Simulation summary

## amorphous In-Zn-O with In:Zn = 1:2, 13 non-hydroxyl O atoms (those within 4 Å of the defect) at interstitial H (charge -1; as a hydroxyl; nearest metals Zn at 2.2 Å, Zn at 2.2 Å, Zn at 2.6 Å, In at 2.7 Å and In at 2.9 Å)
r2SCAN results
remark: not checked against measurements; a learned potential made the glass; it may ionize in a larger cell; metals trap two of the electrons, and in HSE06 such forms are almost never as stable as charge +1; without the cell's charged background, about 0.2 eV higher per unit of positive charge
mean initial-state O 1s binding-energy shift (relative to the same atoms without the defect): 0.03 eV

## amorphous In-Zn oxide (In:Zn = 1:5), 20 non-hydroxyl O atoms (those within 4 Å of the defect) at an O vacancy holding two H (charge +2; as one H on metal and a hydroxyl; the missing O was bonded to 4 Zn; nearest metals Zn at 1.9 Å, Zn at 2.0 Å, Zn at 2.2 Å, Zn at 2.4 Å and Zn at 2.7 Å)
r2SCAN results
remark: not checked against measurements; a learned potential made the glass; without the cell's charged background, about 0.2 eV higher per unit of positive charge
mean initial-state O 1s binding-energy shift (relative to the same atoms without the defect): 0.09 eV

## amorphous Ga-Zn-O with Ga:Zn = 1:5, 10 O atoms (those within 4 Å of the defect) at an O vacancy (charge +2; the missing O was bonded to 1 Ga and 2 Zn; nearest metals Ga at 2.4 Å, Zn at 2.7 Å, Zn at 2.7 Å, Zn at 2.7 Å and Zn at 2.8 Å)
r2SCAN results
remark: not checked against measurements; a learned potential made the glass; without the cell's charged background, about 0.2 eV higher per unit of positive charge
mean initial-state O 1s binding-energy shift (relative to the same atoms without the defect): 0.04 eV

## amorphous In-Zn-O with In:Zn = 5:1, 16 non-hydroxyl O atoms (those within 4 Å of the defect) at two interstitial H from a split H2 (charge 0; as one H on metal and a hydroxyl; the metals nearest to either H are In at 1.8 Å, Zn at 2.3 Å, In at 2.6 Å, In at 2.8 Å and In at 3.2 Å)
r2SCAN results
remark: not checked against measurements; a learned potential made the glass
mean initial-state O 1s binding-energy shift (relative to the same atoms without the defect): -0.04 eV